First-principles data

Crystal	Symmetry	Case	Functional	Net spin moment of the cell [μB]	Largest spin moment on one atom [μB]
KAuS	Cmcm	Bi substituting for S, 1 in 8	PBEsol	1	0.177